Computed values

Q: What does r²SCAN give for ScTaO$_{4}$ (C2/c)?
A: The volume is 11.1 Å³/atom.

Task: estimate the TPSS result for GeSb$_{2}$Te$_{4}$ (R-3m).
Answer: density of states within about 0.2 eV of the Fermi level 0.337 states/eV per atom

Task: estimate the PET-OMAD-S+D3(BJ) (machine-learned potential) result for InAlN$_{2}$ (P-4m2).
Answer: volume 12.6 Å³/atom

Q: What does GGA-PBE give for TaW3Si8 (I4/mmm) (+1% uniaxial strain along [001])?
A: The density of states within about 0.4 eV of the Fermi level is 0.233 states/eV per atom, the energy relative to the unstrained cell is 1.866 meV/atom and the uniaxial stress, positive in tension is 4.307 GPa.